First-principles data

## cadmium aluminum hafnium oxide (CdAl₂HfO₆) (space group P3̄m1), (0001) plane strained biaxially by +3%
DFT (PBE) results
static k value: 17.9